Computed values

* antipolar orthorhombic (Pbca) HfO2 doped with 12.5 cat.% Sc, charge-compensated by oxygen vacancies on 3.12% of the O sites, stress-free, one quasi-random Hf28Sc4O62 cell: HSE06 on r2SCAN+rVV10 geometries (remark: not checked against measurements) computed bandgap (counting any defect levels) 5.36 eV
* polar orthorhombic (Pca21) Hf0.5Zr0.5O2 with Ta on 3.12% of the cation sites and N on 1.56% of the anion sites, stress-free, one quasi-random Zr16Hf15TaO63N cell, uniform polarization reversal with oxygen crossing the cation planes, through Pbcm: HSE06 on r2SCAN+rVV10 geometries computed bandgap (at the transition state) 5.08 eV
* tetragonal (P42/nmc) Hf0.5Zr0.5O2 with Al on 12.5% of the cation sites, Ce on 6.25% of the cation sites and compensating vacancies on 3.12% of the O sites, stress-free, one quasi-random Hf13Zr13Al4Ce2O62 cell: DFT (LDA) (remark: not checked against measurements; the tetragonal cell is distorted, and is tetragonal only on average) computed bandgap (counting any defect levels) 2.17 eV
* anatase TiO2 with 2 Ga for Ti and 2 Cl for O in 8 formula units, lowest arrangement found, stress-free, space group P21: HSE06 on r2SCAN+rVV10 geometries (remark: not checked against measurements; the anatase cell is probably only metastable) computed bandgap 3.72 eV
* antipolar orthorhombic (Pbca) Hf0.5Zr0.5O2 with Ca on 3.12% of the cation sites and compensating vacancies on 1.56% of the O sites, clamped to the polar phase's (001) plane at -1% biaxial strain, in its own lowest orientation, one quasi-random Zr16Hf15CaO63 cell: HSE06 on r2SCAN+rVV10 geometries (remark: not checked against measurements) computed bandgap (counting any defect levels) 5.42 eV
* tetragonal (P42/nmc) ZrO2 with La on 12.5% of the cation sites, Ce on 6.25% of the cation sites and compensating vacancies on 3.12% of the O sites, stress-free, one quasi-random Zr26La4Ce2O62 cell: hybrid DFT (HSE06) (remark: not checked against measurements; the tetragonal cell is distorted, and is tetragonal only on average) computed bandgap (counting any defect levels) 3.88 eV
* Er-substituted m-phase Hf0.5Zr0.5O2 (P21/c) with an Er cation fraction of 12.5% and a compensating O-vacancy fraction of 3.12%, stress-free, one quasi-random Hf14Zr14Er4O62 cell: hybrid DFT (HSE06) (remark: not checked against measurements; 4f levels left out) computed bandgap (counting any defect levels) 5.20 eV
* Mn-doped tetragonal (P42/nmc) ZrO2 with Mn on 3.12% of cation sites and compensating vacancies on 1.56% of O sites, stress-free, one quasi-random Zr31MnO63 cell: DFT-PBEsol (remark: not checked against measurements) computed bandgap (counting any defect levels) 1.93 eV
* ZrO2:Ce (Pca2₁, Ce on 6.25% of cation sites), (001) film at -2% biaxial strain, one quasi-random Zr30Ce2O64 cell: HSE06 on r2SCAN+rVV10 geometries (remark: not checked against measurements) computed bandgap (counting any defect levels) 4.11 eV
* Hf0.5Zr0.5O2, tetragonal, S.G. P42/nmc, clamped to the polar phase's (001) plane at 0% biaxial strain, in its own lowest orientation, one quasi-random Hf16Zr16O64 cell: r2SCAN+rVV10 (remark: not checked against measurements) computed bandgap 4.87 eV
* single MoS2 sheet placed on a single polar sheet of CuInP2S6, 2×2 on 1×1 cells, the polar layer strained to fit, the polar layer's dipole towards MoS2, which lies on its side with the Cu: HSE06 on r2SCAN+rVV10 geometries (remark: not checked against measurements) computed bandgap 2.08 eV
* (001)-oriented rock-salt MgO/BeO superlattice, 3 and 1 cation planes in turn, stress-free, space group Pmc21: DFT (LDA) (remark: not checked against measurements; functionals give different space groups) computed bandgap 4.94 eV
* AbC BaC structure of the antiparallel (AP) bilayer with PtS2 above HfS2, sites lettered from the bottom, anions in capitals, strained to a common lattice: HSE06 on r2SCAN+rVV10 geometries (remark: not checked against measurements) computed bandgap 1.73 eV
* ML NbOBr2 (structure type: NbOI2), at +2% biaxial strain, relaxed from a polar start: HSE06 on r2SCAN+rVV10 geometries (remark: not checked against measurements) computed bandgap 1.93 eV
* Pca2₁ ZrO2, (001) film at +2% biaxial strain, uniform polarization reversal with oxygen crossing the cation planes, through Pbcm: HSE06 on r2SCAN+rVV10 geometries computed bandgap (at the transition state) 5.10 eV
* RuO4 (P-43n): r2SCAN+rVV10//rev-vdW-DF2 (remark: on a k-mesh that can miss the band edges) computed bandgap 2.63 eV